Relaxed structures from a DFT study of the reaction N-Ta(NtBu)(NEt2)2* + H → N-Ta(NtBu)(NEt2)(NEtCHMe)* + H2 (hydrogen abstraction by a radical; following N-H* + Ta(NtBu)(NEt2)3 → N-Ta(NtBu)(NEt2)2* + HNEt2; the grafted Ta is bonded to one N of the surface) on θ-TaN(0001), with a full layer of NH in the places of the next N

They can include metastable forms and reference structures, such as a clean host or a free molecule. Learned potentials proposed many of the starting structures, and made any amorphous part.

A slab (C12H39N51Ta49, net moment 0.3 μB), relaxed in r2SCAN+rVV10 with the first 36 atoms held:
151
Lattice="10.1499 0 0 -5.0749 8.79 0 0 0 30" pbc="T T F"
Ta 0 0 6
Ta 5.075 0 6
Ta 2.537 1.465 6
Ta 7.612 1.465 6
Ta 0 2.93 6
Ta 5.075 2.93 6
Ta -2.537 4.395 6
Ta 2.537 4.395 6
Ta 0 5.86 6
Ta 5.075 5.86 6
Ta -2.537 7.325 6
Ta 2.537 7.325 6
N 3.383 0 7.44
N 8.458 0 7.44
N 0.846 1.465 7.44
N 5.921 1.465 7.44
N -1.692 2.93 7.44
N 3.383 2.93 7.44
N 0.846 4.395 7.44
N 5.921 4.395 7.44
N -1.692 5.86 7.44
N 3.383 5.86 7.44
N -4.229 7.325 7.44
N 0.846 7.325 7.44
Ta 0 0 8.88
Ta 5.075 0 8.88
Ta 2.537 1.465 8.88
Ta 7.612 1.465 8.88
Ta 0 2.93 8.88
Ta 5.075 2.93 8.88
Ta -2.537 4.395 8.88
Ta 2.537 4.395 8.88
Ta 0 5.86 8.88
Ta 5.075 5.86 8.88
Ta -2.537 7.325 8.88
Ta 2.537 7.325 8.88
N 3.383 0.001 10.313
N 8.458 0 10.314
N 0.845 1.465 10.314
N 5.921 1.466 10.315
N -1.692 2.929 10.314
N 3.384 2.93 10.315
N 0.845 4.395 10.315
N 5.921 4.394 10.315
N -1.691 5.86 10.314
N 3.383 5.859 10.313
N -4.229 7.325 10.315
N 0.846 7.325 10.314
Ta 2.535 1.465 11.769
Ta 7.612 1.465 11.769
Ta -0.001 2.932 11.768
Ta 5.075 2.931 11.77
Ta -2.536 4.396 11.771
Ta 2.536 4.396 11.769
Ta -0.001 5.861 11.775
Ta 5.077 5.86 11.768
Ta -2.535 7.324 11.77
Ta 2.538 7.324 11.768
Ta -5.074 8.789 11.768
Ta -0.001 8.787 11.767
N 0.848 1.466 13.173
N 5.923 1.466 13.173
N 3.38 2.93 13.175
N 8.453 2.935 13.175
N 0.841 4.4 13.177
N 5.928 4.394 13.176
N -1.69 5.859 13.179
N 3.385 5.862 13.171
N -4.223 7.323 13.172
N 0.843 7.322 13.176
N -1.697 8.787 13.173
N 3.382 8.787 13.172
Ta 2.517 1.471 14.639
Ta 7.593 1.461 14.64
Ta 0.002 2.95 14.631
Ta 5.086 2.93 14.643
Ta -2.531 4.4 14.648
Ta 2.523 4.399 14.629
Ta 5.089 5.871 14.633
Ta -2.527 7.32 14.647
Ta 2.541 7.319 14.63
Ta -5.065 8.772 14.638
Ta -0.001 8.774 14.622
Ta -0.007 5.865 14.674
N 3.386 0.029 15.853
N 8.462 0.007 15.862
N 0.826 1.465 15.864
N 5.907 1.461 15.864
N 3.388 2.934 15.865
N 8.465 2.905 15.855
N 0.856 4.383 15.874
N 5.903 4.388 15.861
N 3.389 5.851 15.858
N -4.231 7.327 15.857
N 0.862 7.349 15.871
N -1.713 5.85 15.961
H 8.486 0.015 16.873
H 0.817 1.434 16.877
H 5.909 1.465 16.876
H 3.389 2.946 16.878
H -1.602 2.965 16.863
H 0.93 4.266 16.872
H 5.937 4.452 16.871
H 3.366 5.85 16.868
H -4.16 7.225 16.863
H 0.873 7.551 16.86
H -1.597 8.785 16.86
Ta -1.692 5.832 17.945
H 7.866 1.529 18.051
H 4.428 7.313 18.12
H 4.388 4.747 18.173
H 4.282 1.542 18.295
H 0.936 6.656 18.411
H 0.539 2.783 18.474
N -3.373 5.937 18.587
N -0.929 7.619 18.635
H 0.918 4.476 18.725
N -1.123 4.058 18.821
H -2.589 8.773 19.038
C 8.186 1.685 19.083
C 0.265 3.669 19.07
C 0.168 6.948 19.133
C 4.83 7.324 19.136
H 9.203 1.302 19.181
H 7.077 3.51 19.244
C 4.67 4.842 19.224
H -4.671 8.197 19.236
C 4.238 1.198 19.332
C 5.613 6.038 19.434
C -1.574 8.658 19.425
C 8.077 3.156 19.481
H 5.142 3.909 19.534
H 5.262 1.115 19.703
H 7.55 1.075 19.731
H 3.758 4.969 19.817
H 3.995 7.438 19.834
H 3.722 1.958 19.923
C 0.609 3.391 20.533
H -1.668 8.361 20.478
H 8.185 3.231 20.574
H 1.692 3.3 20.643
C 0.577 6.972 20.569
H 1.401 6.277 20.736
H 0.163 2.462 20.893
C 6.062 6.061 20.904
H 0.918 7.965 20.892
H 6.643 5.166 21.132
H -3.46 6.935 21.089
H 0.266 4.202 21.177
H -0.245 6.687 21.233
H 5.202 6.103 21.579

A slab (C12H39N51Ta49, net moment 0.1 μB), relaxed in r2SCAN+rVV10 with the first 36 atoms held:
151
Lattice="10.1499 0 0 -5.0749 8.79 0 0 0 30" pbc="T T F"
Ta 0 0 6
Ta 5.075 0 6
Ta 2.537 1.465 6
Ta 7.612 1.465 6
Ta 0 2.93 6
Ta 5.075 2.93 6
Ta -2.537 4.395 6
Ta 2.537 4.395 6
Ta 0 5.86 6
Ta 5.075 5.86 6
Ta -2.537 7.325 6
Ta 2.537 7.325 6
N 3.383 0 7.44
N 8.458 0 7.44
N 0.846 1.465 7.44
N 5.921 1.465 7.44
N -1.692 2.93 7.44
N 3.383 2.93 7.44
N 0.846 4.395 7.44
N 5.921 4.395 7.44
N -1.692 5.86 7.44
N 3.383 5.86 7.44
N -4.229 7.325 7.44
N 0.846 7.325 7.44
Ta 0 0 8.88
Ta 5.075 0 8.88
Ta 2.537 1.465 8.88
Ta 7.612 1.465 8.88
Ta 0 2.93 8.88
Ta 5.075 2.93 8.88
Ta -2.537 4.395 8.88
Ta 2.537 4.395 8.88
Ta 0 5.86 8.88
Ta 5.075 5.86 8.88
Ta -2.537 7.325 8.88
Ta 2.537 7.325 8.88
N 3.384 -0.001 10.314
N 8.458 0 10.316
N 0.845 1.465 10.313
N 5.921 1.464 10.315
N -1.691 2.929 10.314
N 3.384 2.93 10.314
N 0.846 4.395 10.314
N 5.92 4.395 10.314
N -1.691 5.861 10.314
N 3.383 5.86 10.314
N -4.229 7.325 10.315
N 0.846 7.326 10.315
Ta 0 0.001 11.771
Ta 2.537 1.465 11.766
Ta 7.612 1.464 11.771
Ta 0 2.932 11.769
Ta 5.076 2.929 11.769
Ta -2.537 4.395 11.767
Ta 2.539 4.396 11.768
Ta 0 5.861 11.77
Ta 5.076 5.86 11.77
Ta -2.537 7.325 11.771
Ta 2.538 7.325 11.77
Ta -0.001 8.788 11.772
N 8.458 0 13.175
N 0.84 1.472 13.174
N 5.916 1.456 13.179
N -1.687 2.933 13.174
N 3.385 2.932 13.168
N 0.841 4.397 13.175
N 5.923 4.399 13.172
N -1.691 5.86 13.17
N 3.391 5.86 13.175
N -4.225 7.321 13.18
N 0.841 7.326 13.18
N -1.692 8.785 13.177
Ta 10.137 0.001 14.64
Ta 7.618 1.45 14.643
Ta 2.54 1.48 14.616
Ta -0.002 2.938 14.641
Ta 5.063 2.928 14.638
Ta -2.525 4.414 14.63
Ta 2.546 4.383 14.636
Ta -0.024 5.864 14.646
Ta 5.079 5.857 14.64
Ta 2.546 7.336 14.635
Ta -2.525 7.302 14.656
Ta -0.005 8.784 14.651
N 3.353 0.018 15.861
N 0.854 1.458 15.863
N 5.923 1.474 15.876
N 3.384 2.921 15.857
N 8.443 2.923 15.858
N 0.863 4.405 15.855
N 5.928 4.378 15.851
N -1.692 5.83 15.939
N 3.371 5.86 15.87
N -4.236 7.336 15.867
N 0.86 7.316 15.879
N 3.381 8.786 15.873
H 3.177 0.124 16.849
H 0.876 1.479 16.874
H 5.925 1.474 16.887
H 3.395 2.878 16.865
H 8.374 3.024 16.865
H 6.069 4.399 16.855
H 0.855 4.533 16.858
H 3.375 5.869 16.883
H 0.97 7.279 16.884
H -4.193 7.377 16.877
H 3.358 8.781 16.885
Ta -1.628 5.892 17.933
H 5.266 3.067 18.142
H 2.407 4.049 18.072
H 0.033 0.067 18.255
H 7.49 1.819 18.265
H -0.955 8.557 18.311
H -0.049 3.419 18.531
N -2.571 4.509 18.586
N -2.722 7.461 18.676
N 0.198 5.471 18.764
H 2.154 6.27 18.863
H 0.861 7.443 18.925
C 2.008 3.732 19.037
H 2.133 2.648 19.107
C 5.435 3.467 19.144
C -1.606 8.154 19.091
C 0.53 4.094 19.165
H 4.972 4.455 19.194
H 5.631 6.589 19.179
C 7.555 2.162 19.301
C 1.149 6.45 19.278
C -4.761 8.725 19.303
C 6.934 3.559 19.458
C -3.934 7.458 19.485
H 0.863 0.823 19.622
H 8.605 2.173 19.593
H 2.62 4.183 19.818
H 7.031 1.44 19.936
H 4.93 2.816 19.865
H 4.474 8.664 19.897
H 0.203 3.898 20.199
H -3.698 7.324 20.549
C -1.42 8.698 20.468
H 4.692 0.21 20.615
H 3.031 0.793 20.656
C 1.244 6.488 20.803
C 7.11 4.017 20.915
H -1.979 4.123 21.148
H 6.626 4.983 21.065
H 1.897 7.303 21.125
H 1.65 5.559 21.207
H 0.258 6.639 21.243
H -1.671 7.965 21.239
H 6.668 3.297 21.611

A slab (C12H39N51Ta49), relaxed in r2SCAN+rVV10 with the first 36 atoms held:
151
Lattice="10.1499 0 0 -5.0749 8.79 0 0 0 30" pbc="T T F"
Ta 0 0 6
Ta 5.075 0 6
Ta 2.537 1.465 6
Ta 7.612 1.465 6
Ta 0 2.93 6
Ta 5.075 2.93 6
Ta -2.537 4.395 6
Ta 2.537 4.395 6
Ta 0 5.86 6
Ta 5.075 5.86 6
Ta -2.537 7.325 6
Ta 2.537 7.325 6
N 3.383 0 7.44
N 8.458 0 7.44
N 0.846 1.465 7.44
N 5.921 1.465 7.44
N -1.692 2.93 7.44
N 3.383 2.93 7.44
N 0.846 4.395 7.44
N 5.921 4.395 7.44
N -1.692 5.86 7.44
N 3.383 5.86 7.44
N -4.229 7.325 7.44
N 0.846 7.325 7.44
Ta 0 0 8.88
Ta 5.075 0 8.88
Ta 2.537 1.465 8.88
Ta 7.612 1.465 8.88
Ta 0 2.93 8.88
Ta 5.075 2.93 8.88
Ta -2.537 4.395 8.88
Ta 2.537 4.395 8.88
Ta 0 5.86 8.88
Ta 5.075 5.86 8.88
Ta -2.537 7.325 8.88
Ta 2.537 7.325 8.88
N 3.384 0.001 10.313
N 0.846 1.465 10.314
N 5.921 1.465 10.313
N -1.69 2.929 10.312
N 3.382 2.931 10.315
N 0.847 4.395 10.316
N 5.919 4.396 10.313
N -1.691 5.861 10.311
N 3.383 5.859 10.317
N 0.846 7.325 10.314
N 5.919 7.324 10.313
N 3.384 8.789 10.314
Ta 5.076 0 11.768
Ta 2.536 1.463 11.768
Ta 7.613 1.467 11.767
Ta 0.002 2.931 11.771
Ta 5.075 2.931 11.77
Ta -2.538 4.396 11.762
Ta 2.539 4.394 11.776
Ta 0.001 5.861 11.77
Ta 5.074 5.859 11.775
Ta -2.539 7.325 11.763
Ta 2.539 7.326 11.769
Ta -5.073 8.789 11.77
N 8.466 0.005 13.176
N 0.841 1.459 13.179
N 5.92 1.471 13.177
N -1.692 2.94 13.17
N 3.384 2.926 13.182
N 0.843 4.396 13.186
N 5.92 4.4 13.18
N -1.694 5.861 13.159
N 3.397 5.86 13.192
N 0.842 7.326 13.177
N 5.917 7.315 13.178
N -1.692 8.782 13.17
Ta 5.074 0.006 14.64
Ta 2.538 1.452 14.633
Ta 7.622 1.476 14.635
Ta -0.002 2.926 14.648
Ta 5.074 2.938 14.633
Ta -2.53 4.402 14.623
Ta -2.535 7.329 14.63
Ta 2.549 7.347 14.628
Ta -5.072 8.784 14.639
Ta 2.546 4.376 14.658
Ta -0.042 5.865 14.655
Ta 5.061 5.856 14.675
N 3.392 0.009 15.854
N 0.857 1.455 15.884
N 5.933 1.473 15.873
N 3.389 2.921 15.881
N 8.458 2.926 15.859
N 0.847 4.405 15.879
N -1.674 5.856 15.92
N 3.333 5.875 15.871
N 0.862 7.318 15.858
N 3.387 8.789 15.87
N 5.992 4.433 15.975
N -4.162 7.25 16.041
H 5.872 3.786 16.749
H -4.486 7.955 16.714
H -1.759 8.627 16.85
H 8.388 0.039 16.878
H 5.958 1.431 16.884
H 0.872 1.495 16.895
H 3.308 2.803 16.883
H -1.78 3.103 16.857
H 0.791 4.46 16.888
H 3.233 6.019 16.865
H 0.84 7.265 16.868
Ta -2.995 5.996 17.41
H 4.331 4.361 17.638
H -0.08 8.741 17.984
H -0.159 2.784 18.21
H 2.759 1.159 18.317
H 5.901 3.177 18.408
N 7.662 4.294 18.535
C 4.204 5.016 18.493
N -2.291 7.254 18.518
H 4.796 8.607 18.593
H 7.304 2.213 18.749
H 2.224 4.29 18.662
N 5.124 5.881 18.687
H -0.631 5.172 18.829
H 3.235 7.843 18.94
C 6.836 3.188 18.976
H 0.34 7.379 19.038
C -0.162 8.351 18.999
C -0.396 3.078 19.238
C 2.745 0.767 19.338
C -1.223 4.363 19.266
C 2.959 4.798 19.287
C 4.22 8.076 19.355
C -1.64 8.181 19.4
H 5.431 0.243 19.681
H 1.703 0.686 19.655
H -0.918 2.245 19.712
H 2.521 5.714 19.683
H 0.539 3.221 19.783
C 4.952 6.819 19.802
H 3.248 1.486 19.993
H 3.173 4.137 20.135
H 5.95 7.077 20.142
H 4.083 8.751 20.201
H -1.388 4.645 20.319
C 6.47 3.218 20.463
H 4.417 6.341 20.628
H 5.741 2.436 20.695
H 6.042 4.187 20.73
H -1.177 6.718 20.936
C -1.663 7.69 20.859
H 7.342 3.055 21.099
H -2.682 7.594 21.236
H -1.133 8.396 21.506

A slab (C12H39N51Ta49, net moment 1.4 μB), relaxed in r2SCAN+rVV10 with the first 36 atoms held:
151
Lattice="10.1499 0 0 -5.0749 8.79 0 0 0 30" pbc="T T F"
Ta 0 0 6
Ta 5.075 0 6
Ta 2.537 1.465 6
Ta 7.612 1.465 6
Ta 0 2.93 6
Ta 5.075 2.93 6
Ta -2.537 4.395 6
Ta 2.537 4.395 6
Ta 0 5.86 6
Ta 5.075 5.86 6
Ta -2.537 7.325 6
Ta 2.537 7.325 6
N 3.383 0 7.44
N 8.458 0 7.44
N 0.846 1.465 7.44
N 5.921 1.465 7.44
N -1.692 2.93 7.44
N 3.383 2.93 7.44
N 0.846 4.395 7.44
N 5.921 4.395 7.44
N -1.692 5.86 7.44
N 3.383 5.86 7.44
N -4.229 7.325 7.44
N 0.846 7.325 7.44
Ta 0 0 8.88
Ta 5.075 0 8.88
Ta 2.537 1.465 8.88
Ta 7.612 1.465 8.88
Ta 0 2.93 8.88
Ta 5.075 2.93 8.88
Ta -2.537 4.395 8.88
Ta 2.537 4.395 8.88
Ta 0 5.86 8.88
Ta 5.075 5.86 8.88
Ta -2.537 7.325 8.88
Ta 2.537 7.325 8.88
N 3.383 -0.001 10.314
N 8.458 0 10.313
N 0.846 1.465 10.313
N 5.92 1.465 10.314
N -1.692 2.931 10.314
N 3.383 2.93 10.314
N 0.846 4.396 10.314
N 5.921 4.395 10.314
N -1.692 5.859 10.314
N 3.383 5.86 10.314
N -4.229 7.324 10.314
N 0.846 7.325 10.314
Ta 0.002 -0.001 11.766
Ta 2.538 1.464 11.77
Ta 7.61 1.467 11.767
Ta 0.001 2.933 11.767
Ta 5.076 2.93 11.77
Ta -2.539 4.396 11.774
Ta 2.54 4.395 11.77
Ta -0.002 5.861 11.769
Ta 5.076 5.859 11.772
Ta -2.538 7.323 11.771
Ta 2.538 7.325 11.769
Ta -0.002 8.788 11.769
N 0.85 1.469 13.171
N 5.921 1.462 13.172
N -1.692 2.94 13.177
N 3.383 2.929 13.175
N 0.845 4.398 13.173
N 5.924 4.394 13.184
N -1.694 5.857 13.177
N 3.388 5.863 13.177
N -4.228 7.327 13.176
N 0.843 7.324 13.176
N -1.696 8.782 13.177
N 3.38 8.789 13.17
Ta 2.538 1.463 14.64
Ta 7.593 1.469 14.629
Ta 5.075 2.925 14.635
Ta 0.015 2.955 14.629
Ta 2.553 4.385 14.639
Ta -0.021 5.863 14.637
Ta 5.078 5.859 14.648
Ta 2.545 7.339 14.639
Ta -5.065 8.781 14.621
Ta -0.005 8.785 14.637
Ta -2.537 4.398 14.666
Ta -2.539 7.317 14.657
N 3.38 0.008 15.87
N 8.471 0.019 15.859
N 0.827 1.464 15.862
N 5.924 1.463 15.868
N -1.668 2.899 15.855
N 3.385 2.93 15.877
N 0.862 4.407 15.862
N 5.91 4.39 15.901
N -1.666 5.857 15.945
N 3.366 5.864 15.876
N 0.856 7.317 15.857
N 5.905 7.333 15.866
H 8.466 0.023 16.87
H 0.802 1.432 16.874
H 5.992 1.468 16.877
H -1.541 2.831 16.85
H 3.363 2.936 16.889
H 5.727 4.303 16.89
H 0.822 4.42 16.872
H 3.291 5.871 16.886
H 0.746 7.257 16.861
H 5.788 7.449 16.866
H -1.664 8.729 16.877
Ta -1.915 5.855 17.892
H 4.463 1.068 18.115
H 1.494 8.459 18.242
H 1.258 2.954 18.267
H 7.335 3.146 18.398
H 4.495 5.366 18.474
N -0.952 7.189 18.593
H 9.568 0.253 18.73
H 8.75 2.176 18.682
N -1.11 4.272 18.835
N 6.368 6.293 18.802
H -3.359 8.305 18.763
H 5.812 4.293 18.892
H 3.854 7.41 18.908
C -4.148 7.582 18.928
C 8.227 3.077 19.037
C 5.375 5.266 19.126
C 4.278 0.79 19.154
C 1.219 8.112 19.241
C 4.642 8.087 19.239
H 3.207 0.88 19.348
C 1.043 3.065 19.333
H 0.673 5.179 19.334
H 1.59 7.092 19.365
C -0.302 8.153 19.443
C 0.138 4.267 19.596
H 0.608 2.129 19.693
H 4.794 1.506 19.802
H 1.993 3.202 19.857
H 1.723 8.745 19.977
H 4.481 8.276 20.311
C 7.804 2.862 20.487
H 7.054 2.072 20.556
C 4.949 5.257 20.591
H -0.066 4.326 20.676
H 4.411 4.331 20.811
H 4.292 6.09 20.836
H 7.383 3.779 20.902
C -0.628 7.803 20.904
H 8.651 2.569 21.111
H -0.256 6.805 21.143
H -1.71 7.808 21.052
H 5.821 5.311 21.244
H -0.173 8.521 21.593
